Computed values

Q: What does r2SCAN give for tetragonal NaNpS<sub>2</sub> (space group No. 141)?
A: The n-type DOS effective mass is 0.31 m0, the effective density of states for electrons at room temperature is 4.3e+18 per cm³, the energy separation to the next conduction band of the same spin is 0.20 eV, the exchange splitting between the conduction band minima of the two spin channels is 0.63 eV, the hole effective mass is 2.1 m0 and the valence-band density-of-states effective mass is 1.3 m0.

Q: What does r²SCAN+rVV10 give for monoclinic C<sub>10</sub>H<sub>16</sub>FeN<sub>6</sub>O<sub>2</sub> (space group No. 9)?
A: The energy spacing of the two uppermost valence bands is 0.00 eV.

Task: estimate the r²SCAN+rVV10 shifted to the HSE06 gap result for orthorhombic C<sub>6</sub>H<sub>10</sub>N<sub>2</sub>O<sub>4</sub> (space group No. 72).
Answer: zero-frequency electronic refractive index 1.94, high-frequency dielectric constant 3.75, real refractive index (589 nm) 2.13, Δn (long-wavelength limit) 0.521, birefringence at a wavelength of 589 nm 0.526 and threshold energy for direct absorption of 1 per micrometer 2.40 eV

Q: What does r2SCAN give for PtHg4 (space group Im-3m)?
A: The elastic stiffness C11 is 103 GPa, the elastic stiffness C12 is 63.2 GPa and the elastic stiffness C44 is 52.1 GPa.